DFT results

formula, symmetry, system, functional, remark, result
HfZrO4, Pc, "Mg on Hf's site next to interstitial H, polar orthorhombic phase, Hf and Zr in alternate (001) planes, charge 0, spin 1/2, about C1 symmetry, nucleus: H with 1 O at 0.98 Å, 1 Mg at 2.14 Å and 1 Zr at 2.54 Å, part of the defect, 2.98 Å from the atom with the most spin", HSE06, this charge is never the stable one, isotropic ¹H hyperfine coupling a -0.25 MHz; axial ¹H hyperfine coupling b (A∥ = a + 2b) 2.35 MHz; net spin on the atom (in its Voronoi cell) 0.000 electrons
reaction AlH3(N(CH3)3)* → AlH3* + N(CH3)3* on Ru(0001) precovered with 13.8 Al per nm², -, cell cross-section 1.02 nm^2, optB88-vdW//rev-vdW-DF2, "the same calculation in rev-vdW-DF2 missed its lab check on clean surfaces' barriers; an adsorbed state may be short-lived; the surface itself rearranges; no saddle, as the path falls straight to the products", energy of the proposed path's top above the adsorbed reactant 0.24 eV
hafnon (HfSiO4), -, "Ti incorporated on the Hf sublattice adjacent to a vacant O site (TiHf–VO), charge -1, spin 1/2, about Cs symmetry, nucleus: Hf with 7 O at 2.09 to 2.27 Å, 3.63 Å from the atom with the most spin", HSE06, hardly checked against measurements for such a metal; the isotropic part lacks core polarization, principal ¹⁷⁷Hf hyperfine value (smallest in size) -1.54 MHz; principal ¹⁷⁷Hf hyperfine value (middle in size) -1.60 MHz; principal ¹⁷⁷Hf hyperfine value (largest in size) -1.82 MHz
amorphous 2:1:3 indium-gallium-zinc oxide, -, "O atom (bonded to 4 Zn; 2.97 Å from the defect) at interstitial H (charge -1; as a hydroxyl; nearest metals Zn at 2.4 Å, Ga at 2.4 Å, Zn at 2.4 Å, Zn at 2.7 Å and Ga at 3.1 Å)", HSE06 on r2SCAN geometries, "such values missed their lab check; a learned potential made the glass; it may ionize in a larger cell; metals trap two of the electrons, and in HSE06 such forms are almost never as stable as charge +1", quadrupole coupling C_Q of ¹⁷O 2.59 MHz
amorphous InGaZnO4, -, hydroxyl's O at interstitial H (charge +1), r2SCAN with half a core hole, such values missed their lab check; a learned potential made the glass; some sites aren't minima in HSE06; some sites include a lasting rearrangement of the glass, "centroid of the O K-edge absorption (over 528 to 548 eV, with 1 eV broadening, calibrated to ZnO's measured peak, mean over the 9 sites where it's bonded to 1 In and 1 Ga) 540.21 eV; centroid of the O K-edge absorption (over 528 to 548 eV, with 1 eV broadening, calibrated to ZnO's measured peak, mean over the 12 sites where it's bonded to 1 In and 2 Zn) 540.15 eV; shift of the onset of the O K-edge absorption (relative to the same atom without the defect, mean over 66 sites) 2.02 eV; shift of the onset of the O K-edge absorption (relative to the same atom without the defect, lowest of 66 sites) 0.95 eV"
"initially bare amorphous HfO2, then modified (O replaced by 2 Cl: 2.5 per nm²)", -, "recoil ejection of HfCl4 from the surface, kick along the outward normal to the group HfCl4 as a whole with ligands that it shared with its neighbours, which has 2 Hf-O and 4 Cl-Hf bonds to the surface and whose Hf lies 2.38 Å below the highest atom, 1.19 nm² cell at 0 K", r2SCAN, a learned potential made the glass, mean length of its Hf-O bonds to the surface (before the kick) 1.96 Å; mean length of its Cl-Hf bonds to the surface (before the kick) 2.64 Å; mean Hf-Cl bond length within the group (before the kick) 2.59 Å; total Bader charge of the group (before the kick) -0.17 e; Bader charge of the kicked Hf (before the kick) 2.48 e; mean Bader charge of the Hf bonded to it (before the kick) 2.56 e
vitreous WO3, -, "one H2 molecule, bottleneck of one cell, d(center–nearest atom) = 3.05 Å in the unperturbed host, guest–host d_min = 3.07 Å for H···O", r2SCAN on r2SCAN+rVV10 geometries, "not checked against measurements; a learned potential made the glass; its cells are open ones, with large voids; a lower path may be missing; a structure isn't fully relaxed; the top is approximate, as no saddle converged", "barrier to diffusion (highest point of the easiest path through the glass, relative to the lowest site) 0.03 eV"
adsorbate-free Mo(110), -, "N atom (bonded to H, and to 3 Mo of the surface) of intact adsorbed NH, coverage 0.89 × 10¹⁴ cm⁻²", r2SCAN ΔSCF on r2SCAN+rVV10 geometries, not checked against measurements, "core-level N 1s binding-energy shift (relative to N bonded to 3 H in gaseous NH3, after adding the adsorbate-free surface's work function) -3.64 eV; initial-state part of the N 1s shift (relative to N bonded to 3 H in gaseous NH3, after adding the adsorbate-free surface's work function) 1.53 eV; final-state (screening) part of the N 1s shift (relative to N bonded to 3 H in gaseous NH3, after adding the adsorbate-free surface's work function) -5.17 eV"
amorphous 1:3:2 indium-gallium-zinc oxide, -, "O atom (bonded to 1 Ga and 3 Zn; 2.65 Å from the defect) at interstitial H (charge -1; as H on metal; nearest metals Zn at 1.7 Å, Zn at 1.7 Å, Ga at 2.6 Å, Ga at 3.0 Å and Zn at 3.6 Å)", LAK on r2SCAN geometries, "such values missed their lab check; a learned potential made the glass; usually not the lowest form at this charge; the sign means little, as η is near 1", quadrupole coupling C_Q of ¹⁷O -3.32 MHz
reaction Ni(dmap)2* → Ni(CH3N(CH3)CH2C(CH3)O)(dmap)* + H* on Ni/Si-terminated NiSi(111) precovered with 7.8 Ni per nm², -, "1.54 nm² cell, dmap: 1-dimethylamino-2-propoxide", r2SCAN+rVV10//rev-vdW-DF2, "the same calculation in rev-vdW-DF2 missed its lab check on clean surfaces' barriers; the barrier may be too high, as the path starts above the reactants' lowest state", activation barrier from the adsorbed reactant 1.16 eV; energy of the transition state relative to the gas-phase reactant -2.47 eV
the reaction cyclo[CH(SiH)CHCHCHCH]* → cyclo[CH(Si)CHCHCHCH]* + H* on Si-terminated Mo5Si3(110), -, -, rev-vdW-DF2, this method missed its lab check, activation barrier from the adsorbed reactant 0.51 eV
fully passivated Ge(100)-2×1 with one SH on each dimer atom along one side of the row and one H on each along the other, -, "band of the rock of CH3 bonded to N (the 2nd highest in wavenumber of 3 such; 3 modes per cell) at the reacting site after the step S-H* + Hf(NMe2)4 → S-Hf(NMe2)3* + HNMe2, supercell cross-section 1.3 nm²", rev-vdW-DF2, not checked against measurements; the product may have lower forms, "infrared intensity (per cell, field normal to the surface) 7.0 km/mol"
amorphous 1:2:1 indium-gallium-zinc oxide, -, H on metal at interstitial H (charge -1), LAK on r2SCAN geometries, "such values missed their lab check, which had only other elements; a learned potential made the glass; most sites include a lasting rearrangement of the glass; most sites probably have a lower form", size of the quadrupole coupling C_Q of ²H (mean over 31 sites) 0.068 MHz; size of the quadrupole coupling C_Q of ²H (lowest of 31 sites) 0.032 MHz; size of the quadrupole coupling C_Q of ²H (highest of 31 sites) 0.105 MHz; scatter (1σ) of the size of the quadrupole coupling C_Q of ²H (over 31 sites) 0.016 MHz; size of the quadrupole coupling C_Q of ²H (mean over the 7 sites where it's bonded to 1 Ga) 0.078 MHz; size of the quadrupole coupling C_Q of ²H (mean over the 11 sites where it's bonded to 1 Ga and 1 Zn) 0.063 MHz
wurtzite ZnO, -, "As interstitial (As_i), charge state +3", r2SCAN + T-matrix, not checked against measurements; the defect's scattering is probably a little low; a charged defect's resonance can depend on the cell's size; its structure depends on the supercell's size, "lowest resonant phonon-scattering frequency (sharp or broad, from the scattering phase shifts) 1.5 THz"
gas-phase DEA of the β-diketonate compound Pt(NH2)(acac) to neutral Pt(NH2) plus the free acetylacetonate anion, -, acac: acetylacetonato, r2SCAN-D4//ωB97X-D3(BJ), not checked against measurements, thermochemical threshold energy at 0 K 0.98 eV
BN, F-43m, "Cu on B's site, net spin 1 μB at charge -1 and 0 μB at charge -2", HSE06, such values missed their lab check, "relaxation energy (charge -1, from the geometry of charge -2) 0.44 eV; Huang Rhys factor (charge -1, from the geometry of charge -2) 3.7; effective phonon energy (charge -1, along the -1/-2 configuration coordinate) 104 meV; relaxation energy (charge -2, from the geometry of charge -1) 0.44 eV; Huang Rhys factor (charge -2, from the geometry of charge -1) 3.7; effective phonon energy (charge -2, along the -1/-2 configuration coordinate) 105 meV"
"Hf0.5Zr0.5O2:Eu (Pca2₁, 6.25% cation-site substitution, 1.56% of O sites vacant for charge balance)", -, "zero external stress, single Hf15Zr15Eu2O63 SQS cell, concerted ferroelectric switching via tetragonal geometry", LDA, not checked against measurements; the tetragonal structure is distorted, "switching barrier 42.2 meV per formula unit; energy of the reversed state relative to the start, with the dopants left in place 21.5 meV per formula unit; spontaneous polarization (half the charge switched along c) 50.9 μC/cm²"
zinc-blende ZnSe, F-43m, "Cu incorporated on the Zn sublattice (CuZn), spin state with total moment 1 μB for defect charge 0 and 0 μB for defect charge -1", r2SCAN, such values missed their lab check, emission width at 0 K (electron capture at charge 0) 0.13 eV; emission width at 0 K (hole capture at charge -1) 0.12 eV
HfF4(100) with one added HfF4 unit, -, "reaction Hf* + 4 F* + 3 HI(g) → HfFI3(g) + 3 HF(g) at the added Hf atom (originally bonded to 6 F), 1.52 nm^2 surface supercell", rev-vdW-DF2//r2SCAN+rVV10, r2SCAN+rVV10 missed its lab check on which materials etch, overall reaction energy per atom removed 2.47 eV
bare W(110), -, "band of the symmetric C-H stretch of CH3 bonded to C (one mode per cell) at the reacting site after the step EtSH → SEt* + H* (EtSH dissociates at a bond to H), 1.1 nm² cell", rev-vdW-DF2, not checked against measurements; the product may have lower forms, "infrared intensity (per cell, field normal to the surface) 4.3 km/mol"
monoclinic ZrO2, P21/c, "C incorporated on the O sublattice (CO), on O bonded to 3 Zr at 2.09 Å on average, magnetization 2 μB per cell at charge +2 and 1 μB per cell at charge +1, not the lowest-energy form at charge +1", DD-r2SCAN, "one charge is never the lowest (negative U); the spin is unsure; such barriers missed their lab check, and real ones can be far lower", Marcus capture barrier (electron capture at charge +2) 0.52 eV
amorphous Al2O3 surface at a coverage of 7.2 OH per nm², -, "surface Al atom (bonded to 4 O, and to N of the adsorbate; 1.0 Å below the adsorbate-free surface's top heavy atom) beside intact adsorbed Ta(NMe2)5, coverage 0.45 × 10¹⁴ cm⁻²", r2SCAN on r2SCAN+rVV10 geometries, "one small patch, and a learned potential made the glass; the surface is metastable, as it has a lower form; partly dissociated, with a bond stretched by over 18%; at best metastable, as a reacted form is lower; a bond of the surface opens", "Bader charge of Al (ground state) 2.49 e; Bader charge of Al (with the core hole, counting its charge) 2.88 e"
rhombohedral YOF, -, Pd interstitial (Pd_i), DD-RSH-CAM, a further charge may be stable; a lower state may be missing; the carriers may be the host's own; a charge may not be stable; this method missed its lab check, highest stable charge 4 e
NH2 adsorbed on amorphous Ta2O5 with 4.7 OH per nm², -, "coverage 0.79 per nm², intact", HSE06-D3//r2SCAN+rVV10, "not checked against measurements; one small patch, and a learned potential made the glass; the surface is metastable, as it has a lower form; at best metastable, as a reacted form is lower in r2SCAN+rVV10", adsorption energy (negative if bound) -0.83 eV
N(CH3)2* → CH3NCH2* + H* on the Al-terminated NiAl(100) surface, -, -, rev-vdW-DF2, not checked against measurements, reaction energy (each species adsorbed separately) -0.50 eV
α-cristobalite SiO2(101) with a single-silanol density of 4.9 nm⁻², -, "band of the O-H stretch of hydrogen-bonded OH bonded to Si (one mode per cell) at the reacting site before the step O-HfCl3* + glycol → O-HfCl2(OCH2CH2OH)* + HCl (earlier: HfCl4 binds at O-H and loses Cl as HCl), supercell cross-section 1.6 nm²", rev-vdW-DF2, not checked against measurements, "infrared intensity (per cell, field normal to the surface) 120 km/mol"
Zn_3 cluster on the bare TiSi2(001) surface of the C54 phase, -, "best structure found, including reacted configurations", RPBE, "the same calculation in r2SCAN+rVV10 missed its lab check; may include a change of the surface itself; it reacts with the surface, and a lower structure may well be missing; the thin slab distorts; the surface is metastable, as it has a lower form", binding energy per atom against isolated adatoms (positive if bound) -0.16 eV
O vacancy near the interface of SiO2 deposited on the polar faces of Al0.25Ga0.75N, -, "1.8 Å into the amorphous SiO2 from interface 2, the N face, (000-1), of Al0.25Ga0.75N against SiO2, at a site bonded to 1 Ga + 1 Si, Fermi level at the VBM of Al0.25Ga0.75N, against O2 molecules", r2SCAN, one site in one model; not checked against measurements, formation energy (charge 0) 4.06 eV
clean InAs(110) surface, -, "reaction H2Se(g) → SeH* + H* (dissociative adsorption; SeH goes to the In atom and H to the As atom) at two bonded surface atoms (bare In and bare As), periodic surface cell, 1.57 nm²", ωB97M-V//r2SCAN+rVV10, not checked against measurements, adsorption energy before reaction (negative if bound) -0.72 eV; reaction energy (from the separated reactants to the product) -1.09 eV
a-InGaO (In:Ga = 1:1), -, "Ga atom (neighbours O at 1.85, 1.88, 1.94 and 1.95 Å; H at 1.77 Å; nearest metal Ga at 2.93 Å; 1.77 Å from the defect) at interstitial H (charge -1; as H on metal; nearest metals Ga at 1.8 Å, In at 2.1 Å, In at 2.3 Å, In at 3.0 Å and Ga at 3.3 Å)", LAK on r2SCAN geometries, such values missed their lab check; a learned potential made the glass; usually not the lowest form at this charge, quadrupole coupling C_Q of ⁷¹Ga 18.4 MHz; field-gradient asymmetry η 0.69
"GaN(10-10), with one OH on each top Ga and one H on each top N", -, "etch step *Ga + *OH + HF(g) + NH3(g) → *Ga-F + H2O(g) + NH3(g) (HF turning OH into H2O, with NH3 as the proton's relay), 0.99 nm² cell", r2SCAN+rVV10, the saddle covers only a later part of the step, "change in the cell's outward dipole (at the transition state, from the surface before the step) 0.59 e Å"
an adlayer of CH on Al-terminated Ni2Al3(10-11), -, 1.21 nm² cell, rev-vdW-DF2, not checked against measurements; lies above a mixture of thinner and denser layers in rev-vdW-DF2, "mean formation energy per adsorbate (9.1 per nm², against CH4(g) and H2(g)) 1.10 eV"